| compound | system | functional | remark | surface density of contacts between the film's Zr and the electrode's Pt [per nm²] | minimum distance between Zr in the film and Pt in the electrode [Å] | average Zr–Pt contact length (Zr in the film, Pt in the electrode) [Å] |
|---|---|---|---|---|---|---|
| a shorted capacitor of polar (Pca21) Hf0.5Zr0.5O2 (111) between Pt(111) electrodes | 6 cation planes thick, ordered alloy, fcc Pt strained to fit the film, abrupt single-domain model, polarization counted from cubic fluorite, with 1 O added for each outermost cation at its top interface, polarized toward the top interface, at the interface that the polarization points toward | r2SCAN+rVV10 | not checked against measurements; an electrode reconstructed | 4.4 | 3.36 | 3.52 |